Computed values

formula, system, functional, remark, result
Si3H8 adsorbed on Si-terminated PtSi(011) (axes b < a < c) precovered with 15.8 Si per nm², 1.58 nm² cell, rev-vdW-DF2, this method missed its lab check on clean surfaces; the search may have missed a lower arrangement of the layer, ΔE_ads (negative for stable adsorption) -0.56 eV; ΔΔE_ads vs. clean surface (positive = weaker binding) -0.08 eV
Rh(C2H4)2(acetylacetonato) complex on Rh(111) pre-dosed with 10.2 O per nm², "1.57 nm² cell, acac: acetylacetonate", RPBE//rev-vdW-DF2, "the same calculation in rev-vdW-DF2 missed its lab check on clean surfaces; includes a transfer of charge that depends on the cell, and is probably overstated", ΔE_ads (negative for stable adsorption) 0.43 eV
Cl2 on a free-standing WSe2 monolayer, "undissociated, 0.66 molecules/nm²", RPBE-D3//r2SCAN+rVV10, not checked against measurements, binding energy to the surface (negative if bound) -0.29 eV
Ru(acac)2(CO)2 adsorbed on Ru(10-15) precovered with 1.2 acac per nm², "1.69 nm² cell, acac: acetylacetonate", r2SCAN+rVV10//rev-vdW-DF2, the same calculation in rev-vdW-DF2 missed its lab check on clean surfaces, ΔE_ads (negative for stable adsorption) -3.86 eV
"ClF3 adsorbed on Si(111), with one Cl on each top Si atom", "coverage 0.87 per nm², intact", rev-vdW-DF2//r2SCAN+rVV10, "not checked against measurements; at best metastable, as a reacted form is lower in r2SCAN+rVV10", binding energy to the surface (negative if bound) -0.20 eV
MoI4 adsorbed on Mo(110) precovered with 14.3 Al per nm², 1.12 nm² cell, RPBE//rev-vdW-DF2, the same calculation in rev-vdW-DF2 missed its lab check on clean surfaces, ΔE_ads (negative for stable adsorption) -2.63 eV
AlH(CH3)2 adsorbed on the CO-precovered Al-terminated RuAl(100) surface (11.2 CO/nm²), surface cell area 1.07 nm², rev-vdW-DF2, this method missed its lab check on clean surfaces; an adsorbed state may be short-lived, ΔE_ads (negative for stable adsorption) -0.29 eV
"O3 adsorbed on fluorinated hexagonal La2O3(0001), with 15.0 F per nm²", "coverage 0.83 per nm², intact", rev-vdW-DF2//r2SCAN+rVV10, "not checked against measurements; one of several forms of this termination; the surface is metastable, as it has a lower form; a bond of the surface opens", binding energy to the surface (negative if bound) -0.34 eV
AlMe2(OiPr) adsorbed on bare Pd(111), "undissociated, 0.95 molecules/nm²", rev-vdW-DF2, "the same calculation in r2SCAN+rVV10 missed its lab check; partly dissociated, with a bond stretched by over 18%; counts from the monomer, though the vapour can be largely dimers", binding energy to the surface (negative if bound) -2.11 eV
"EtSH adsorbed on Cu(100), with half a layer of Cl in fourfold hollows (c(2×2))", "coverage 0.99 per nm², intact", r2SCAN+rVV10, not checked against measurements, binding energy to the surface (negative if bound) -0.31 eV
Al(CH3CH(CH2)CH3)3 adsorbed on Al/Ni-terminated NiAl(110) precovered with 1.2 iPr-dad per nm², "1.64 nm² cell, iPr-dad: 1,4-diisopropyl-1,4-diazabutadiene", r2SCAN+rVV10//rev-vdW-DF2, the same calculation in rev-vdW-DF2 missed its lab check on clean surfaces, ΔE_ads (negative for stable adsorption) -1.00 eV
"SiH(NMe2)3 adsorbed on 4H-SiC(0001), with one H on each top Si atom", "undissociated, 1.02 molecules/nm²", RPBE-D3//r2SCAN+rVV10, not checked against measurements, binding energy to the surface (negative if bound) -0.50 eV
Ti(N(CH3)2)2Cl2 adsorbed on Al-terminated Al3Ti(110) precovered with 8.6 Cl per nm², surface cell area 1.4 nm², rev-vdW-DF2, this method missed its lab check on clean surfaces; the surface itself rearranges; may include a further rebuilding of the surface; the layer is metastable, ΔE_ads (negative for stable adsorption) -0.64 eV
"Rh(CH2CHCH2)(CO)2 adsorbate on RhSi(011) in the MnP structure type (axis setting b < a < c), Si-terminated and precovered with 12.6 Si atoms per nm²", surface cell area 1.58 nm², optB88-vdW//rev-vdW-DF2, the same calculation in rev-vdW-DF2 missed its lab check on clean surfaces; an adsorbed state may be short-lived; the search may have missed a lower arrangement of the layer, ΔE_ads (negative for stable adsorption) -1.95 eV; ΔΔE_ads vs. clean surface (positive = weaker binding) 0.78 eV
"AlI3 adsorbed on the F-precovered (9.8 nm⁻²), Al/Ir-terminated IrAl(110) surface", surface cell area 1.02 nm², RPBE//rev-vdW-DF2, "the same calculation in rev-vdW-DF2 missed its lab check on clean surfaces; the surface itself rearranges; the layer rearranges into a higher form than its reference, and a lower one may exist; an adsorbate has partly split; it may split as it lands; a ligand has nearly left the adsorbed molecule; the layer has a lower arrangement that the search missed; the search may have missed a lower arrangement of the layer; may include a further rebuilding of the surface", ΔE_ads (negative for stable adsorption) -1.59 eV
"C2H4 adsorbed at aminated monoclinic HfO2(001) (bridging NH2: 3.8 nm⁻², bridging OH: 3.8 nm⁻²)", "undissociated, 0.95 molecules/nm²", RPBE-D3//r2SCAN+rVV10, "not checked against measurements; the surface is metastable, as it has a lower form", binding energy to the surface (negative if bound) -0.36 eV
"RuCp2 adsorbed on AlN(0001), with three F for every four top Al atoms", "undissociated, 1.00 molecules/nm²", HSE06-D3//r2SCAN+rVV10, not checked against measurements; the slab has an unscreened polarization field; a bond of the surface opens, binding energy to the surface (negative if bound) -2.09 eV
"SiMe3Cl adsorbed on InP(100)-(2×2), ending in P dimers with one H each", "undissociated, 0.72 molecules/nm²", rev-vdW-DF2//r2SCAN+rVV10, not checked against measurements, binding energy to the surface (negative if bound) -0.50 eV
SiH3Cl adsorbed on Si-terminated CoSi2(111) precovered with 6.3 CH2CHCH2 per nm², 1.12 nm² cell, r2SCAN+rVV10//rev-vdW-DF2, the same calculation in rev-vdW-DF2 missed its lab check on clean surfaces; the surface itself rearranges; the search may have missed a lower arrangement of the layer, ΔE_ads (negative for stable adsorption) -0.34 eV; ΔΔE_ads vs. clean surface (positive = weaker binding) -0.05 eV
NiCp(NO) adsorbed on Ni-terminated δ-Ni2Si(100) (axes b < a < c) precovered with 2.9 N(CH3)2 per nm², 1.05 nm² cell, r2SCAN+rVV10//rev-vdW-DF2, "the same calculation in rev-vdW-DF2 missed its lab check on clean surfaces; the layer rearranges into a higher form than its reference, and a lower one may exist; an adsorbate's ring lies on the surface, and has nearly left its metal", ΔE_ads (negative for stable adsorption) -2.50 eV; ΔΔE_ads vs. clean surface (positive = weaker binding) 0.77 eV
atomic Cl adsorbed on Ni/Si-terminated NiSi(111) precovered with 3.5 N(CH3)2 per nm², 1.16 nm² cell, r2SCAN+rVV10//rev-vdW-DF2, the same calculation in rev-vdW-DF2 missed its lab check on clean surfaces, ΔE_ads (negative for stable adsorption) -3.61 eV; ΔΔE_ads vs. clean surface (positive = weaker binding) 0.37 eV
O2 on the bare NiO(100) surface, "undissociated, 0.73 molecules/nm²", r2SCAN+rVV10, not checked against measurements; no Hubbard U, binding energy to the surface (negative if bound) -0.51 eV
"HI adsorbed on the ZrAl3(110) surface, D0₂₃ structure, Al-terminated", -, optB88-vdW//rev-vdW-DF2, "the same calculation in rev-vdW-DF2 missed its lab check; some starts fell apart, so it may be short-lived", ΔE_ads (negative for stable adsorption) -0.41 eV
B2H6 on the bare GaAs(110) surface, "undissociated, 0.74 molecules/nm²", r2SCAN+rVV10, this method missed its lab check, binding energy to the surface (negative if bound) -0.34 eV